DFT results

1. Nb2V3Fe (R-3m), (0001) in-plane biaxial strain of +1.5%: SevenNet-l3i5 (machine-learned potential) (remark: without LO-TO splitting) highest phonon wavenumber at q = 0 (without LO–TO splitting) 356 cm⁻¹
2. TiNiCuAl (P6_3mc): PET-OMat-S (machine-learned potential) (remark: without LO-TO splitting) highest phonon wavenumber at q = 0 (without LO–TO splitting) 357 cm⁻¹
3. In2Al3As2Sb3 (R3m), (0001) in-plane biaxial strain of -3%: DFT-r2SCAN (remark: without LO-TO splitting) highest phonon wavenumber at q = 0 (without LO–TO splitting) 370 cm⁻¹
4. Al5As2Sb3 (R-3m), (11-20) in-plane biaxial strain of -1%: PET-OMAD-S (machine-learned potential) (remark: without LO-TO splitting) highest phonon wavenumber at q = 0 (without LO–TO splitting) 280 cm⁻¹